r²SCAN+rVV10 predicts that P21/c MoO2(010) on P63/mmc MoTe2(0001) has a shortest distance across of 3.20 Å and an interface dipole of 1.30 eV.